HSE06 hybrid DFT run on hexagonal indium nitride, substitutional La impurity at the In site, using elemental reference phases for the atomic chemical potentials (remark: an unsure finite-size correction; a hybrid suits this metal reservoir poorly; not checked against measurements) finished: defect formation energy at mid-gap = -2.45 eV, energetically most favorable charge state, Fermi level halfway between VBM and CBM = 0.00 e, formation energy (charge 0, Fermi level at VBM) = -2.45 eV
rev-vdW-DF2 with HSE06 band edges run on MgAl2O4 spinel (Fd-3m), B on Al's site, with the pure elements as reservoirs (remark: not checked against measurements) finished: defect formation energy at mid-gap = 4.29 eV, energetically most favorable charge state, Fermi level halfway between VBM and CBM = 0.00 e
HSE06 hybrid DFT run on monoclinic ZrO2 (P21/c), interstitial Zn, with the pure elements as reservoirs (remark: a lower state may be missing; not checked against measurements) finished: defect formation energy at mid-gap = 1.36 eV, energetically most favorable charge state, Fermi level halfway between VBM and CBM = 2 e, formation energy (charge +2, Fermi level at VBM) = -3.91 eV, formation energy (charge 0, Fermi level at VBM) = 4.56 eV
r2SCAN with HSE06 band edges run on Dy2O3 (Ia-3), P on Dy's site, on the 8a site with 6 O neighbours at a mean 2.28 Å, with the pure elements as reservoirs (remark: the guest's 4f shell is frozen; not checked against measurements) finished: defect formation energy at mid-gap = 5.78 eV, energetically most favorable charge state, Fermi level halfway between VBM and CBM = 2 e
r2SCAN with HSE06 band edges run on rutile tin dioxide, substitutional Nb impurity at the Sn site, using elemental reference phases for the atomic chemical potentials (remark: not checked against measurements) finished: defect formation energy at mid-gap = -4.46 eV, energetically most favorable charge state, Fermi level halfway between VBM and CBM = 1 e
HSE06 hybrid DFT run on B-Ta2O5 (C2/c), Pb on Ta's site, with the pure elements as reservoirs (remark: a hybrid suits this metal reservoir poorly; not checked against measurements) finished: defect formation energy at mid-gap = 8.55 eV, energetically most favorable charge state, Fermi level halfway between VBM and CBM = -1 e, formation energy (charge +1, Fermi level at VBM) = 9.30 eV, formation energy (charge 0, Fermi level at VBM) = 9.98 eV, formation energy (charge -1, Fermi level at VBM) = 10.94 eV, formation energy (charge -3, Fermi level at VBM) = 17.68 eV
HSE06 hybrid DFT run on cubic diamond (carbon), Ru substitutional, using elemental reference phases for the atomic chemical potentials (remark: a hybrid suits this metal reservoir poorly; not checked against measurements) finished: defect formation energy at mid-gap = 8.73 eV, energetically most favorable charge state, Fermi level halfway between VBM and CBM = 0.00 e, formation energy (charge +1, Fermi level at VBM) = 8.60 eV, formation energy (charge 0, Fermi level at VBM) = 8.73 eV, formation energy (charge -1, Fermi level at VBM) = 13.65 eV
r2SCAN with HSE06 band edges run on alpha-quartz germanium dioxide (P3121), substitutional Ru impurity at the Ge site, using elemental reference phases for the atomic chemical potentials (remark: not checked against measurements) finished: defect formation energy at mid-gap = 4.29 eV, energetically most favorable charge state, Fermi level halfway between VBM and CBM = 1 e
rev-vdW-DF2 with HSE06 band edges run on zincblende aluminum arsenide (F-43m), Na interstitial, using elemental reference phases for the atomic chemical potentials (remark: a lower state may be missing; not checked against measurements) finished: defect formation energy at mid-gap = 0.90 eV, energetically most favorable charge state, Fermi level halfway between VBM and CBM = 1 e
HSE06 hybrid DFT run on germanium-I, Gd substitutional, using elemental reference phases for the atomic chemical potentials (remark: an unsure finite-size correction; the guest's 4f shell is frozen; not checked against measurements) finished: defect formation energy at mid-gap = 1.41 eV, energetically most favorable charge state, Fermi level halfway between VBM and CBM = -1 e, formation energy (charge -1, Fermi level at VBM) = 1.78 eV
r2SCAN with HSE06 band edges run on 3C-silicon carbide (F-43m), substitutional Te impurity at the C site, using elemental reference phases for the atomic chemical potentials (remark: not converged with the cell's size; an unsure finite-size correction; not checked against measurements) finished: defect formation energy at mid-gap = 5.93 eV, energetically most favorable charge state, Fermi level halfway between VBM and CBM = 2 e
rev-vdW-DF2 with HSE06 band edges run on ZnInGaO4 (indium gallium zinc oxide) (R3m), H interstitial, using elemental reference phases for the atomic chemical potentials (remark: a lower state may be missing; not checked against measurements) finished: defect formation energy at mid-gap = -0.73 eV, energetically most favorable charge state, Fermi level halfway between VBM and CBM = 1 e